DFT results

Ca3Al3N5 (P-1) by r²SCAN+rVV10 with independent particles and HSE06's gap, at long wavelengths => zero-frequency birefringence at the independent-particle level 0.033, n(0) (IPA) 2.13
SnAsTe3 (R3m), wavelength: 633, thickness: 10 by r²SCAN, for the best-conducting or the mean polarisation (remark: above a zero of ε1 at 0.45 eV that is too damped to count) => lowest plasmon resonance energy (max-conductivity or avg. polarization) 16.62 eV